bare rutile TiO2(110), surface Ti atom (bonded to 5 O, and to N of the adsorbate; 0.7 Å below the adsorbate-free surface's top heavy atom) beside the adsorbed product of the step SiH3(NiPr2) → SiH3* + NiPr2*, coverage 0.87 per nm² by r²SCAN+rVV10 (remark: the product may have lower forms) → smallest bond length d(Ti–O) 1.96 Å, longest Ti–O bond 2.53 Å, Ti–N bond length to the adsorbate 1.88 Å